Simulation summary

formula & space group & case & theory & remark & result & measured \\
\hline
MoNb2ReS8 & #25 & - & PBE+D3(BJ) & - & volume 17.7 Å³ per atom & - \\
wurtzite ZnO & P63mc & +1% uniaxial strain along [1-100] & Tersoff (force field) & - & lowest optical phonon at the zone centre (negative if imaginary) 131.5 cm⁻¹ & - \\
AgCl$_5$Li$_4$ & R-3m & under uniaxial strain of +2% in the [11-20] direction & PET-OMAD-S (machine-learned potential) & - & volume 17.3 Å³ per atom & - \\
beta-MgPd$_3$ & - & - & SevenNet-0 (machine-learned potential) & - & volume 15.7 Å³ per atom & - \\
BiTe & P-3m1 & (0001) in-plane biaxial strain of +2.4% & PBE+D3(BJ) & - & lattice constant a 4.533 Å; lattice constant c 23.16 Å; density 8.137 g/cm³; mean distance to the nearest neighbour 3.124 Å; shortest distance from Te to its first shell of neighbours 3.097 Å; longest distance from Te to its first shell of neighbours 3.271 Å & unstrained BiTe (P-3m1): a = 6.47 Å (298 K); unstrained BiTe (tsumoite, P-3m1): density 8.23 g/cm³ (calculated from X-ray cell) \\
Ho$_3$Mn$_8$Tm & Cm & - & DFT (PBE) & - & lattice constant a 9.051 Å; lattice constant b 5.325 Å; lattice constant c 8.283 Å; β of the conventional cell 90.10 ° & - \\
HfTiBr5Cl3 & P1 & +1.5% biaxial strain in the (001) plane & PBE+D3(BJ) & - & theoretical band gap 1.68 eV & - \\
Re$_2$Se$_3$Te & P3m1 & - & DFT (PBE) & - & net magnetic moment 0.06 μB per atom & - \\
CuPt-type AsGa$_2$Sb & - & - & r2SCAN meta-GGA & doubtful: it includes the strain energy of another functional's geometry & formation energy -0.30 eV per atom & - \\
HfN$_5$TiZr$_3$ & Cm & under uniaxial strain of +2.4% in the [001] direction & DFT (PBEsol) & - & longest distance from N to its first shell of neighbours 2.342 Å; mean transverse strain -0.685 % & - \\
Bi$_2$GeS$_2$Te$_2$ & Cm & under 4 GPa pressure & r2SCAN meta-GGA & - & volume 28.0 Å³ per atom & - \\
gray selenium (Se) & - & +1.6% [11-20] uniaxial strain, lateral dimensions fixed & PBE+D4 & - & theoretical band gap 0.47 eV & unstrained Se (grey (trigonal), P3121): band gap 1.8 eV \\